First-principles data

Compound & Symmetry & Theory & Result \\
\hline
NiAs-type PtBi & P63/mmc & DFT (r2SCAN) & average QTAIM charge of Pt -0.70 e; average QTAIM charge of Bi 0.70 e \\
triclinic Li$_2$CaZrCl$_8$ (lithium calcium zirconium chloride) & P$\bar{1}$, #2 & r²SCAN+rVV10 & calculated electronic band gap 3.5 eV \\
Li2PtBr6 & P-31m & r²SCAN+rVV10 & calculated minimum vertical gap between the valence and conduction bands 1.92 eV; calculated band gap in the presence of spin-orbit coupling 1.79 eV \\
Tl2ScPuS4 & P2/m & hybrid DFT (HSE06) & calculated electronic band gap 1.7 eV \\
triclinic BaFe(SeO$_4$)$_2$ & P$\bar{1}$, #2 & r²SCAN+U & formation energy from the elements -1.5 eV/atom \\
tetragonal intermetallic LaZr$_4$Zn$_5$ & P4/mmm, #123 & DFT (r2SCAN) & volume per atom 20 Å^3/atom \\
τ-boride Zr$_2$Ni$_{21}$B$_6$ & - & DFT (r2SCAN) & unscreened plasma energy of the conduction electrons 3.00 eV; lowest plasmon energy 18.09 eV; Q$_{LSP}$ (−ε′/ε″) at 633 nm 0.03; α$_s$ (opaque sample) 40 %; visible light transmission (VLT) through a 10 nm film 23 %; absorptive part ε$_2$ of the interband dielectric function averaged from 800 to 2500 nm 47 \\
PdZr6Cl15 & Im-3m & r²SCAN+rVV10 & absorption cross section per unit volume of a small sphere in water from 400 to 700 nm 11 μm²/μm³; absorption cross section per unit volume of a small sphere in water from 700 to 1350 nm 5.0 μm²/μm³ \\
Li3CuO2 & Ibam & r²SCAN shifted to the HSE06 gap & refractive index n along [100] at λ = 589 nm 1.97; refractive index at 589 nm for light polarized along b 1.97; index of refraction along c at a wavelength of 589 nm 2.17 \\
tetragonal intermetallic ScPt$_6$Cu & P4/mmm, #123 & DFT (r2SCAN) & density of states at the Fermi level with spin-orbit coupling 0.96 per eV per atom; cohesion energy calculated with SO coupling 5.44 eV/atom \\
monoclinic C$_9$H$_8$BrIOSe & P2$_1$, #4 & r²SCAN+rVV10 & formation energy from the elements 0.0 eV/atom \\
tetragonal SrPdAgGe$_2$ (strontium palladium silver germanide) & I$\bar{4}$m2, #119 & DFT (r2SCAN) & absorption cross section per unit volume of a small sphere in water from 400 to 700 nm 24 μm²/μm³; absorption cross section per unit volume of a small sphere in water from 700 to 1350 nm 9.1 μm²/μm³ \\